According to HSE06, the Ag-Zn-Sn compound Ag₂ZnSn in I4̄m2, No. 119 has a density of states N(E) averaged over approximately EF ± 0.2 eV of 0.294 states/eV per atom and a mean Fermi speed of 11.69 10⁵ m/s. According to WC, the Ni-Au-Sn compound Ni₂AuSn₂ in P3m1, No. 156 (under an applied pressure of 3 GPa) has a density of states N(E) averaged over approximately EF ± 0.2 eV of 0.400 states/eV per atom. According to PBEsol, SrIn5 in P6/mmm has a density of states N(E) averaged over approximately EF ± 0.2 eV of 0.485 states/eV per atom, a free-carrier plasma energy averaged over all directions of 5.832 eV, a ħω_p,ab of 6.317 eV, a Drude plasma frequency for light polarized along c of 4.712 eV, a ⟨ρλ⟩ (orientational average) of 13.15 10⁻¹⁶ Ω m² and a product of resistivity and electron mean free path in the ab plane of 11.84 10⁻¹⁶ Ω m². According to HSE06, Ba2SrAg in P4mm has a density of states N(E) averaged over approximately EF ± 0.2 eV of 0.968 states/eV per atom, a mean Fermi speed of 2.769 10⁵ m/s, a shear modulus (VRH average) of 8.13 GPa, an aggregate Young's modulus Y (VRH) of 20.20 GPa, a c11 of 29.25 GPa and a c12 of 3.01 GPa. According to r2SCAN-L, the W-Pd compound WPd₄ in R3̄m, No. 166 has a density of states N(E) averaged over approximately EF ± 0.2 eV of 1.262 states/eV per atom. According to r2SCAN, Ta₂ZrSi₂C₅ in P3m1, No. 156 (fixed Ta₂TiSi₂C₅ cell) has a density of states N(E) averaged over approximately EF ± 0.2 eV of 0.307 states/eV per atom. At the LDA level, P in P2/m shows a density of states N(E) averaged over approximately EF ± 0.2 eV of 0.042 states/eV per atom. According to r2SCAN, the Rh-Ni-Al compound RhNi₂Al₃ in P4/mmm, No. 123 has a density of states N(E) averaged over approximately EF ± 0.2 eV of 0.377 states/eV per atom, a free-carrier plasma energy averaged over all directions of 5.798 eV, a ħω_p,ab of 5.799 eV, a Drude plasma frequency for light polarized along c of 5.794 eV, a ⟨ρλ⟩ (orientational average) of 10.09 10⁻¹⁶ Ω m² and a product of resistivity and electron mean free path in the ab plane of 10.23 10⁻¹⁶ Ω m². At the r2SCAN level, the scandium cobalt iron germanide ScCoFeGe₂ in I4̄m2, No. 119 ((001) plane strained biaxially by -1.5%) shows a density of states N(E) averaged over approximately EF ± 0.2 eV of 0.573 states/eV per atom, a strain energy Es of 5.535 meV per atom and a mean biaxial stress (tension positive) of -3.914 GPa. According to rSCAN, the Ti-Rh-Al compound TiRhAl₆ in P4/mmm, No. 123 has a density of states N(E) averaged over approximately EF ± 0.2 eV of 0.267 states/eV per atom. According to rev-vdW-DF2, the Ca-Pd-Ag compound CaPdAg in Imma, No. 74 (fixed CaPdCu cell) has a density of states N(E) averaged over approximately EF ± 0.2 eV of 0.294 states/eV per atom. According to r2SCAN, the La-Y-Pt-Cu compound LaYPtCu in Amm2, No. 38 has a density of states N(E) averaged over approximately EF ± 0.2 eV of 0.730 states/eV per atom, a mean Fermi speed of 4.139 10⁵ m/s, a free-carrier plasma energy averaged over all directions of 4.117 eV and a ⟨ρλ⟩ (orientational average) of 14.16 10⁻¹⁶ Ω m². According to MS-PBEl, the Ta-Au compound Ta₅Au in Cmmm, No. 65 has a density of states N(E) averaged over approximately EF ± 0.2 eV of 0.850 states/eV per atom. According to TASK, ZrPtSe2Te2 in P3m1 has a density of states N(E) averaged over approximately EF ± 0.2 eV of 0.108 states/eV per atom. According to MGGAC, the cobalt palladium germanide CoPdGe₄ in R3̄m, No. 166 ((0001) plane strained biaxially by -3%) has a density of states N(E) averaged over approximately EF ± 0.2 eV of 0.273 states/eV per atom. At the SG4 level, NiTeSe in Pmn2₁, No. 31 shows a density of states N(E) averaged over approximately EF ± 0.2 eV of 0.540 states/eV per atom.